Calculated properties

Task: estimate the HSE06+BSE result for strontium orthosilicate (space group I4/mmm, tetragonal).
Answer: index of refraction n at a wavelength of 589 nm accounting for electron-hole attraction 1.938
In experiments on Sr2SiO4 (phase not stated), the refractive index is 1.752 (at 656.3 nm, greatest principal value).

Task: estimate the G0W0+BSE result for Sr₂SnSiO₆ (space group P2₁, monoclinic).
Answer: index of refraction n at a wavelength of 589 nm accounting for electron-hole attraction 1.777

Task: estimate the HSE06+BSE result for 8H-silicon carbide (space group P6₃mc, hexagonal) (+3% uniaxial strain along [1-100]).
Answer: index of refraction n at a wavelength of 589 nm accounting for electron-hole attraction 2.744
Experimentally, unstrained SiC (phase not stated) has a refractive index of 2.62 (at 690 nm, 298 K).

Task: estimate the HSE06+BSE result for Ga₂S₂Se (space group I4₁md, tetragonal).
Answer: index of refraction n at a wavelength of 589 nm accounting for electron-hole attraction 2.530

Task: estimate the HSE06+BSE result for RbKBr₂ (space group Fm3̄m, cubic).
Answer: index of refraction n at a wavelength of 589 nm accounting for electron-hole attraction 1.893

Q: What does HSE06+BSE give for ilmenite-type ZnGeO3 (space group R-3) (+2.4% biaxial strain in the (0001) plane, other dimensions held)?
A: The index of refraction n at a wavelength of 589 nm accounting for electron-hole attraction is 2.047.

Task: estimate the HSE06+BSE result for strontium hafnate (space group R3̄c, rhombohedral) (on the lattice of SrTiO3).
Answer: index of refraction n at a wavelength of 589 nm accounting for electron-hole attraction 2.069

Task: estimate the HSE06+BSE result for HfZrGe2O8 (space group I-4m2).
Answer: index of refraction n at a wavelength of 589 nm accounting for electron-hole attraction 2.078

Task: estimate the HSE06+BSE result for δ-TaNO (-3% biaxial strain in the (001) plane).
Answer: index of refraction n at a wavelength of 589 nm accounting for electron-hole attraction 2.773

Q: What does HSE06+BSE give for rock-salt MgSe (space group Fm-3m) (-1.5% uniaxial strain along [111])?
A: The index of refraction n at a wavelength of 589 nm accounting for electron-hole attraction is 2.769.
In the lab, unstrained MgSe (rock salt, Fm-3m) shows a refractive index of 2.44 (at 589 nm).

Q: What does HSE06+BSE give for LiLu₂O₃H (space group Immm, orthorhombic)?
A: The index of refraction n at a wavelength of 589 nm accounting for electron-hole attraction is 2.254.

Q: What does HSE06+BSE give for GaAl2P3 (space group P3m1) (-2.4% biaxial strain in the (0001) plane)?
A: The index of refraction n at a wavelength of 589 nm accounting for electron-hole attraction is 3.220.

Task: estimate the HSE06+BSE result for RbBeCl₃ (space group Cmc2₁, orthorhombic) (+2.4% uniaxial strain along [001]).
Answer: index of refraction n at a wavelength of 589 nm accounting for electron-hole attraction 1.752

Q: What does HSE06+BSE give for wurtzite AlN (space group P63mc) (+3.38% shear strain between [0001] and [11-20])?
A: The index of refraction n at a wavelength of 589 nm accounting for electron-hole attraction is 2.212.
When unstrained AlN (wurtzite, P63mc) is measured, the refractive index is 2.1 (at 555 nm, 300 K).

Task: estimate the HSE06+BSE result for BiAlO₃ (space group P4mm, tetragonal) (at 5 GPa).
Answer: index of refraction n at a wavelength of 589 nm accounting for electron-hole attraction 2.603

Task: estimate the HSE06+BSE result for Sr3Ta2O8 (space group R-3m).
Answer: index of refraction n at a wavelength of 589 nm accounting for electron-hole attraction 1.940